Simulation summary

reaction 5 ZrCp2Cl2(g) + Si2Cl6(g) → ZrSi2(s) + 4 ZrCl4(g) + 25 C2H2(g); rev-vdW-DF2 (remark: this method missed its lab check, putting depositions too far uphill); ΔE_elec of reaction 60.18 eV; ΔG_rxn (200 °C, each gas at 1 bar) 38.63 eV; ΔG_rxn (300 °C, each gas at 1 bar) 34.67 eV; ΔG_rxn (400 °C, each gas at 1 bar) 30.68 eV
conversion of one Ni(CO)₄(g) with 4 H₂O₂(g) to Ni(s), releasing 4 CO₂(g) and 4 H₂O(g); r2SCAN+rVV10//rev-vdW-DF2 (remark: this method missed its lab check, putting depositions too far uphill); ΔE_elec of reaction -14.54 eV; ΔG_rxn (200 °C, each gas at 1 bar) -16.09 eV; ΔG_rxn (300 °C, each gas at 1 bar) -16.40 eV; ΔG_rxn (400 °C, each gas at 1 bar) -16.71 eV
reaction TiCpCl3(g) + 7/4 N2H4(g) → TiN(s) + CpH(g) + 3/4 N2(g) + 3 HCl(g) + NH3(g); rev-vdW-DF2 (remark: this method missed its lab check, putting depositions too far uphill); ΔE_elec of reaction -0.17 eV; ΔG_rxn (200 °C, each gas at 1 bar) -2.55 eV; ΔG_rxn (300 °C, each gas at 1 bar) -2.94 eV; ΔG_rxn (400 °C, each gas at 1 bar) -3.34 eV
reaction Al(CH3CH(CH2)CH3)3(g) + 3 Cu(P(CH3)3)Cp(g) → Cu3Al(s) + 3 CpH(g) + 3 CH3C(CH2)CH3(g) + 3 P(CH3)3(g); optB88-vdW//rev-vdW-DF2 (remark: this method missed its lab check, putting depositions too far uphill); ΔE_elec of reaction 0.35 eV; ΔG_rxn (200 °C, each gas at 1 bar) -3.44 eV; ΔG_rxn (300 °C, each gas at 1 bar) -4.14 eV; ΔG_rxn (400 °C, each gas at 1 bar) -4.84 eV
reaction 5 Ta(N(CH3)2)5(g) + 6 NH3(g) → Ta5N6(s) + 25 HCN(g) + 43/2 H2(g) + 25 CH4(g); rev-vdW-DF2 (remark: this method missed its lab check, putting depositions too far uphill); ΔE_elec of reaction 28.74 eV; ΔG_rxn (200 °C, each gas at 1 bar) -20.55 eV; ΔG_rxn (300 °C, each gas at 1 bar) -29.08 eV; ΔG_rxn (400 °C, each gas at 1 bar) -37.63 eV
the reaction HfCp2Cl2(g) + SiHCl3(g) + 7 H2(g) → HfSi(s) + 5 C2H4(g) + 5 HCl(g); optB88-vdW//rev-vdW-DF2 (remark: this method missed its lab check, putting depositions too far uphill); ΔE_elec of reaction 5.94 eV; ΔG_rxn (200 °C, each gas at 1 bar) 4.98 eV; ΔG_rxn (300 °C, each gas at 1 bar) 4.65 eV; ΔG_rxn (400 °C, each gas at 1 bar) 4.35 eV
reaction Cu(hfac)2(g) + 16 O3(g) + 5 H2(g) → Cu(s) + 10 CO2(g) + 16 O2(g) + 12 HF(g), hfac: hexafluoroacetylacetonate; RPBE//rev-vdW-DF2 (remark: this method missed its lab check, putting depositions too far uphill); ΔE_elec of reaction -64.91 eV; ΔG_rxn (200 °C, each gas at 1 bar) -75.86 eV; ΔG_rxn (300 °C, each gas at 1 bar) -78.28 eV; ΔG_rxn (400 °C, each gas at 1 bar) -80.65 eV
reaction Pt(CH3)2(cod)(g) + 29 H2O2(g) → Pt(s) + 10 CO2(g) + 38 H2O(g), cod: 1,5-cyclooctadiene; r2SCAN+rVV10//rev-vdW-DF2 (remark: this method missed its lab check, putting depositions too far uphill); ΔE_elec of reaction -93.07 eV; ΔG_rxn (200 °C, each gas at 1 bar) -105.47 eV; ΔG_rxn (300 °C, each gas at 1 bar) -107.92 eV; ΔG_rxn (400 °C, each gas at 1 bar) -110.30 eV
reaction Co(acac)2(g) + 2 SiH2I2(g) → CoSi2(s) + 3/2 CH3CCC(CH3)O(g) + 5/2 CO(g) + 5/2 H2(g) + 4 HI(g), acac: acetylacetonate; rev-vdW-DF2 (remark: this method missed its lab check, putting depositions too far uphill); ΔE_elec of reaction 7.57 eV; ΔG_rxn (200 °C, each gas at 1 bar) 1.36 eV; ΔG_rxn (300 °C, each gas at 1 bar) 0.27 eV; ΔG_rxn (400 °C, each gas at 1 bar) -0.83 eV
reaction 11/8 Mo5Si3(s) + MoO2Cl2(g) → 21/8 Mo3Si(s) + SiO2(s) + 1/2 SiCl4(g); r2SCAN+rVV10//rev-vdW-DF2 (remark: this method missed its lab check, putting depositions too far uphill); ΔE_elec of reaction -4.50 eV; ΔG_rxn (200 °C, each gas at 1 bar) -3.73 eV; ΔG_rxn (300 °C, each gas at 1 bar) -3.59 eV; ΔG_rxn (400 °C, each gas at 1 bar) -3.44 eV
the reaction 3 HfI4(g) + 4 NH3(g) → Hf3N4(s) + 12 HI(g); RPBE//rev-vdW-DF2 (remark: this method missed its lab check, putting depositions too far uphill); ΔE_elec of reaction 8.97 eV; ΔG_rxn (200 °C, each gas at 1 bar) 4.91 eV; ΔG_rxn (300 °C, each gas at 1 bar) 4.38 eV; ΔG_rxn (400 °C, each gas at 1 bar) 3.85 eV
reaction Cu(P(CH3)3)(acac)(g) + 3/2 [Al(N(CH3)2)3]2(g) → CuAl2(s) + Al(N(CH3)2)2(acac)(g) + P(CH3)3(g) + 7/2 HN(CH3)2(g) + 7/2 CH3NCH2(g), acac: acetylacetonate; optB88-vdW//rev-vdW-DF2 (remark: this method missed its lab check, putting depositions too far uphill); ΔE_elec of reaction 6.75 eV; ΔG_rxn (200 °C, each gas at 1 bar) 1.04 eV; ΔG_rxn (300 °C, each gas at 1 bar) -0.05 eV; ΔG_rxn (400 °C, each gas at 1 bar) -1.13 eV
reaction Ru(CH3)Cp(CO)2(g) + 2 HCHO(g) → Ru(s) + 3 C2H2(g) + 4 CO(g) + 3 H2(g); r2SCAN+rVV10//rev-vdW-DF2 (remark: this method missed its lab check, putting depositions too far uphill); ΔE_elec of reaction 9.99 eV; ΔG_rxn (200 °C, each gas at 1 bar) 4.31 eV; ΔG_rxn (300 °C, each gas at 1 bar) 3.31 eV; ΔG_rxn (400 °C, each gas at 1 bar) 2.31 eV
reaction 3/2 Mo2N(s) + MoOCl4(g) → 2 MoCl2(s) + 1/2 MoO2(s) + 3/2 MoN(s); r2SCAN+rVV10//rev-vdW-DF2 (remark: this method missed its lab check, putting depositions too far uphill); ΔE_elec of reaction -3.51 eV; ΔG_rxn (200 °C, each gas at 1 bar) -2.23 eV; ΔG_rxn (300 °C, each gas at 1 bar) -1.98 eV; ΔG_rxn (400 °C, each gas at 1 bar) -1.73 eV
reaction Mo(N(CH3)2)4(g) + 24/13 SiH4(g) → Mo(s) + 24/13 SiH3N(CH3)2(g) + 24/13 HN(CH3)2(g) + 4/13 C2H6(g) + 2/13 N2(g); optB88-vdW//rev-vdW-DF2 (remark: this method missed its lab check, putting depositions too far uphill); ΔE_elec of reaction -1.99 eV; ΔG_rxn (200 °C, each gas at 1 bar) -2.92 eV; ΔG_rxn (300 °C, each gas at 1 bar) -3.15 eV; ΔG_rxn (400 °C, each gas at 1 bar) -3.38 eV
reaction Cu(hfac)2(g) + 3 Al(C2H5)3(g) → CuAl(s) + 2 Al(C2H5)2(hfac)(g) + 5 C2H4(g) + 5/2 H2(g), hfac: hexafluoroacetylacetonate; optB88-vdW//rev-vdW-DF2 (remark: this method missed its lab check, putting depositions too far uphill); ΔE_elec of reaction -1.03 eV; ΔG_rxn (200 °C, each gas at 1 bar) -4.85 eV; ΔG_rxn (300 °C, each gas at 1 bar) -5.51 eV; ΔG_rxn (400 °C, each gas at 1 bar) -6.17 eV